oxygen vacancy near the a-HfO2/a-In2O3 interface (1.3 Å deep in the a-In2O3 layer measured from interface 1, bonded to 1 Hf and 3 In) was studied in HSE06 hybrid DFT (remark: one site in one model; one charge is only metastable; a nearby site is lower; a lower state of another sort isn't counted; not converged with the cell's size; a lower structure may be missing; this method missed its lab check), where its trap energy ET − EV for the +2/0 transition, with respect to the a-In2O3 valence band equals 3.15 eV, its CTL (+2/0) depth below the a-In2O3 CBM equals -1.12 eV, its trap energy ET − EV for the +2/0 transition, with respect to the a-HfO2 valence band equals 3.43 eV and its CTL (+2/0) depth below the a-HfO2 CBM equals 2.13 eV.